[HSE06 hybrid DFT] periclase (MgO), B-Ti pair (B_Mg–Ti_Mg), charge -1, spin 1, about Cs symmetry, nucleus: Ti with 6 O at 2.08 to 2.28 Å and 1 B at 2.17 Å, part of the defect and with the most spin (remark: transition-metal guests' couplings missed their lab check; much of the isotropic part may be the PAW potential's error; the orbital term is left out, and may be large): isotropic HFCC of titanium-47 = 30.3 MHz
[PBEsol on HSE06 geometries] β-N4Si3 [P6_3/m, no. 176], B-Ti pair (B_Si–Ti_Si), charge 0, spin 1/2, about Cs symmetry, nucleus: Ti with 4 N at 1.86 to 1.96 Å, part of the defect, 1.96 Å from the atom with the most spin (remark: transition-metal guests' couplings missed their lab check): isotropic HFCC of titanium-47 = 3.96 MHz, ⁴⁷Ti anisotropic hyperfine coupling b (A∥ = a + 2b) = -0.91 MHz
[PBEsol on HSE06 geometries] monoclinic ZrO2 [P21/c], Ge on Zr's site next to Ti on Zr's site, charge +1, spin 1/2, about C1 symmetry, nucleus: Ti with 7 O at 1.84 to 2.44 Å, part of the defect, 2.02 Å from the atom with the most spin (remark: transition-metal guests' couplings missed their lab check; a lower, rearranged state exists): isotropic HFCC of titanium-47 = 2.93 MHz, ⁴⁷Ti anisotropic hyperfine coupling b (A∥ = a + 2b) = -0.14 MHz
[r²SCAN on HSE06 geometries] anatase O2Ti [I4_1/amd, no. 141], Ni atom occupying a Ti lattice site (Ni_Ti), charge +1, spin 1/2, about Cs symmetry, nucleus: Ti with 6 O at 1.81 to 2.17 Å, 2.17 Å from the atom with the most spin (remark: hardly checked against measurements for such a metal; a lower, rearranged state exists; in a test radical the isotropic part was over 25% off the all-electron value): isotropic HFCC of titanium-47 = 3.13 MHz, ⁴⁷Ti anisotropic hyperfine coupling b (A∥ = a + 2b) = 0.12 MHz
[DD-PBE0 on HSE06 geometries] monoclinic HfO2 [P2_1/c, no. 14], Sc-Ti pair (Sc_Hf–Ti_Hf), charge 0, spin 1/2, about C1 symmetry, nucleus: Ti with 7 O at 1.82 to 2.36 Å, part of the defect, 4.23 Å from the atom with the most spin (remark: transition-metal guests' couplings missed their lab check; a lower, rearranged state exists): isotropic HFCC of titanium-47 = -0.02 MHz, ⁴⁷Ti anisotropic hyperfine coupling b (A∥ = a + 2b) = -0.04 MHz
[PBEsol on HSE06 geometries] tetragonal O3SrTi [I4/mcm, no. 140], Au atom occupying a Ti lattice site (Au_Ti), charge -2, spin 1/2, about C1 symmetry, nucleus: Ti with 6 O at 1.82 to 2.07 Å, 3.9 Å from the atom with the most spin (remark: hardly checked against measurements for such a metal; this charge is never the stable one; some of the distortion may be the host's own): isotropic HFCC of titanium-47 = -4.94 MHz, ⁴⁷Ti anisotropic hyperfine coupling b (A∥ = a + 2b) = -1.47 MHz
[DD-PBE0 on HSE06 geometries] zircon-type HfO4Si, Ti-vacancy pair (Ti_Hf–V_Hf), charge -1, spin 1/2, about C1 symmetry, nucleus: Ti with 7 O at 1.81 to 2.15 Å, part of the defect, 4.0 Å from the atom with the most spin (remark: transition-metal guests' couplings missed their lab check; this charge is never the stable one): isotropic HFCC of titanium-47 = -0.01 MHz, ⁴⁷Ti anisotropic hyperfine coupling b (A∥ = a + 2b) = -0.06 MHz
[r²SCAN on HSE06 geometries] wurtzite AlN, Be-Ti pair (Be_Al–Ti_Al), charge +1, spin 1/2, about Cs symmetry, nucleus: Ti with 4 N at 1.91 Å, part of the defect, 5.0 Å from the atom with the most spin (remark: transition-metal guests' couplings missed their lab check; in a test radical the isotropic part was over 25% off the all-electron value): isotropic HFCC of titanium-47 = -2.58 MHz, ⁴⁷Ti anisotropic hyperfine coupling b (A∥ = a + 2b) = -0.16 MHz
[PBEsol on HSE06 geometries] bixbyite In2O3 [Ia-3], Ti on In's site next to interstitial O, charge +2, spin 1/2, on the In site with 6 O at a mean 2.19 Å, about C1 symmetry, nucleus: Ti with 7 O at 1.91 to 2.13 Å, part of the defect, 2.13 Å from the atom with the most spin (remark: transition-metal guests' couplings missed their lab check): isotropic HFCC of titanium-47 = 0.92 MHz, ⁴⁷Ti anisotropic hyperfine coupling b (A∥ = a + 2b) = 0.24 MHz